DFT results

Task: estimate the r2SCAN+rVV10 result for the Au-Ag-Ni-In compound Au2Ag3NiIn2 (Amm2).
Answer: density of states within about 0.2 eV of the Fermi level 0.358 states/eV per atom

Q: What does LDA give for the Ni-Cu compound NiCu (Pm-3m)?
A: The density of states within about 0.2 eV of the Fermi level is 1.695 states/eV per atom, the mean Fermi velocity is 1.800 10⁵ m/s, the spin polarisation near the Fermi level is -22.24 % and the largest spin moment on one atom is 0.099 μB.

Q: What does r2SCAN give for IrRu5 (Cmmm) (at 12 GPa)?
A: The density of states within about 0.2 eV of the Fermi level is 0.917 states/eV per atom.

Task: estimate the LDA result for the Cd-Y-Cu compound CdYCu4 (F-43m).
Answer: density of states within about 0.2 eV of the Fermi level 0.455 states/eV per atom

Q: What does PBEsol+SOC give for ruthenium iron phosphide (RuFeP2) (P21/m)?
A: The density of states within about 0.2 eV of the Fermi level is 0.449 states/eV per atom, the largest spin moment on one atom is 0.306 μB and the largest orbital moment on one atom, in size is 0.003 μB.

Task: estimate the PBEsol result for nickel hydride (NiH3) (Pm-3m).
Answer: density of states within about 0.2 eV of the Fermi level 0.215 states/eV per atom and mean Fermi velocity 6.134 10⁵ m/s

Task: estimate the r2SCAN+rVV10 result for barium titanium niobium oxide (Ba2TiNbO6) (P4/mmm) (+3.38% [100]/[001] shear strain).
Answer: density of states within about 0.2 eV of the Fermi level 0.212 states/eV per atom

Q: What does r2SCAN+rVV10 give for Mo2 Se3 Te3 Ti1 (Cm) (at the lattice parameters of Hf2TiSe3Te3)?
A: The density of states within about 0.2 eV of the Fermi level is 0.496 states/eV per atom.

Q: What does HSEsol give for the Hf-Ta compound HfTa (Pm-3m)?
A: The density of states within about 0.2 eV of the Fermi level is 1.584 states/eV per atom and the mean Fermi velocity is 4.791 10⁵ m/s.

Q: What does r2SCAN+rVV10 give for Cr1 S4 Se2 V2 (P3m1)?
A: The density of states within about 0.2 eV of the Fermi level is 0.333 states/eV per atom, the spin polarisation near the Fermi level is 19.94 % and the largest spin moment on one atom is 2.340 μB.

Task: estimate the r2SCAN result for the Y-Mg-Al compound YMgAl4 (F-43m) (at the lattice parameters of CaMgAl4).
Answer: density of states within about 0.2 eV of the Fermi level 0.630 states/eV per atom

Q: What does r2SCAN give for HfNbGaC (Pm) (on the lattice of TaNbGaC)?
A: The density of states within about 0.2 eV of the Fermi level is 0.355 states/eV per atom.